First-principles data

Formula	Symmetry	Theory	Result
AgZn4Ga5	C2/m, #12	r²SCAN	average Ag Bader charge -0.27 e; average Zn Bader charge 0.05 e; average Ga Bader charge 0.02 e
Sr2FeVO6	P4/mmm, #123	r2SCAN+U	net magnetic moment μ 0.0 μB/atom
CsAlP2Se3S4	C2, #5	r2SCAN+rVV10	E_f -0.7 eV atom⁻¹
ScHf4P5	R-3m, #166	r²SCAN	density of states at the Fermi level with spin-orbit coupling 0.35 per eV per atom; SOC-corrected cohesive energy 5.95 eV atom⁻¹